{"compound": "Mg-substituted m-phase Hf₀.₂₅Zr₀.₇₅O₂ (P21/c) with a Mg cation fraction of 3.12% and a compensating O-vacancy fraction of 1.56%", "system": "zero external stress, random alloy modelled by one Zr₂₄Hf₇MgO₆₃ SQS", "method": "r²SCAN", "mean static dielectric constant at fixed strain": 19.2, "lowest principal static κ at fixed strain": 16.0, "intermediate principal static κ at fixed strain": 20.1, "maximum principal value of the clamped static dielectric tensor (constant strain)": 21.6}
{"compound": "nickel monoaluminide (NiAl)", "space_group": "Pm-3m", "system": "Hf randomly substituted for Al, 2.8 defects per 100 lattice sites, i.e. 6% of the Al sublattice, static lattice, directionally averaged", "method": "LDA + Kubo-Greenwood on PBEsol geometries", "ρ_res [uOhm cm]": 21.0, "ρ_res/c (c = defect concentration) [μΩ cm per % of sites]": 7.4}
{"compound": "gaseous In(CF3)2", "system": "name: bis(trifluoromethyl)indium", "method": "G0W0@ωB97X-D3(BJ)//ωB97X-D3(BJ)", "remark": "not checked against measurements", "ionization energy of occupied level 7, counted from the highest, degenerate levels grouped [eV]": 15.6, "ionization energy of occupied level 8, counted from the highest, degenerate levels grouped [eV]": 16.6, "ionization energy of occupied level 9, counted from the highest, degenerate levels grouped [eV]": 18.8, "ionization energy of occupied level 10, counted from the highest, degenerate levels grouped [eV]": 19.2, "ionization energy of occupied level 11, counted from the highest, degenerate levels grouped [eV]": 19.8, "ionization energy of occupied level 12, counted from the highest, degenerate levels grouped [eV]": 23.0}
{"compound": "solid C9H20BN (SMILES [BH3-][N+]12CCCCC1CCCC2)", "system": "molecular crystal, space group Pnma, 4 formula units per primitive cell", "method": "rev-vdW-DF2", "remark": "this method missed its lab check on differences between like compounds", "zero-point energy change on sublimation [kJ mol⁻¹]": -3.2}
{"compound": "GaN(0001) with 75% OH and 25% H₂O on the top-layer Ga sites", "system": "surface O atom (bonded to H and Ga; accepting an H bond from N, donating an H bond to O; level with the adsorbate-free surface's top heavy atom) beside reacted SiMe3(NMe2) (turned into C5H16NSi (with H from the slab, with no bond to the surface)), adsorption density 0.95 nm⁻²", "method": "r2SCAN ΔSCF on r2SCAN+rVV10 geometries", "remark": "its lab check passed, but had no case like this; the slab has an unscreened polarization field; the surface is metastable, as it has a lower form; the slab's own field lowers the top's lines by roughly 0.2 eV against the substrate's; other products may be lower", "EB(O 1s) (adsorbate-free surface E_vac = 0, calibrated to one experimental line) [eV]": 535.97}
{"compound": "ordinary Si–O bond near the interface between the SiO₂ film and the polar surfaces of 4H-SiC (model no. 4)", "system": "1.4 Å into the amorphous SiO2 from interface 1, the Si face, (0001), of 4H-SiC against SiO2, total charge 0, reaction: Si-O + H2O → Si-OH + H-O", "method": "r2SCAN+rVV10 + transition-state theory with a kT/h prefactor", "remark": "one path at one site in one model; not checked against measurements", "log10 of the ZPE-corrected forward rate constant in s⁻¹ at 125 °C": -3.7, "log10 of the ZPE-corrected forward rate constant in s⁻¹ at 400 °C": 3.3, "log10(k_rev/s⁻¹) with zero-point energy correction at 125 °C": 6.6, "log10(k_rev/s⁻¹) with zero-point energy correction at 400 °C": 9.4}
{"compound": "α-cristobalite SiO2(101) with 4.9 Si-H per nm²", "system": "one impact of a neutral 25 eV Ar atom, incident along the normal, aimed at a point 0.1 Å from the highest Si atom, on a line that passes 0.68 Å from H 1.3 Å above the top and 0.10 Å from Si at the top, slab at 0 K, depths below the host's highest atom, negative above it", "method": "r2SCAN molecular dynamics", "remark": "one trajectory, not a mean", "projectile depth at 51.2 fs [Å]": -1.10, "projectile depth at 78.4 fs [Å]": -1.66, "projectile depth at 103.8 fs [Å]": -2.24}
{"compound": "freestanding (110)-oriented cubic fluorite CeO₂ (Fm-3m) film 8 cation layers thick", "system": "ε∥ = +2% (biaxial), no surface passivation", "method": "HSE06 on r2SCAN+rVV10 geometries", "remark": "not checked against measurements", "γ_surf (mean of both faces, relative to the equally strained crystal) [J m-2]": 1.17, "energy relative to the bulk cubic (fluorite, Fm-3m) phase without strain [meV per cation]": 441.1, "energy of the equally strained crystal that it was cut from relative to the bulk cubic (fluorite, Fm-3m) phase without strain [meV per cation]": 45.8, "abs. face-to-face vacuum-level offset [eV]": 0.00}